DFT results

* (20-21) LuRhSn surface (P-62m, hexagonal): r2SCAN surface energy σ 1.36 J/m²
* (1 5 1) TiGeSi surface (Cmcm, orthorhombic): r2SCAN surface energy σ 1.40 J/m²
* (1 0 2) CuHgSe2 surface (I-42d, tetragonal): r2SCAN surface energy σ 0.34 J/m²
* (0 1 0) TiIrO4 surface (Cmmm, orthorhombic): r2SCAN surface energy σ 0.97 J/m²
* (11-20) Ta6Nb surface (R-3, rhombohedral): r2SCAN+rVV10 surface energy σ 3.06 J/m²
* (0 0 1) La4InSb2 surface (I-42d, tetragonal): r2SCAN+rVV10 surface energy σ 1.01 J/m²
* Mo2RuB2 (Pnnm), (021) surface: r2SCAN surface energy σ 3.18 J/m²
* (1 2 1) Ba3Ag4Cd4 surface (Immm, orthorhombic): r2SCAN surface energy σ 0.54 J/m²
* (1 0 0) NaAl12 surface (I4/mmm, tetragonal): r2SCAN surface energy σ 0.83 J/m²
* MgHgZn2Se4 (I-4), (103) surface: r2SCAN+rVV10 surface energy σ 0.64 J/m²
* Li3GdBr6 (C2), (100) surface: r2SCAN+rVV10 surface energy σ 0.26 J/m²
* InSb2S4I (C2/m), (001) surface: r2SCAN surface energy σ 0.13 J/m²